Calculated properties

[EAM (force field)] TaAu (P4/nmm), -2.4% uniaxial strain along [100]: strain-induced change in total energy = 4.598 meV per atom, uniaxial stress σ (positive in tension) = -3.816 GPa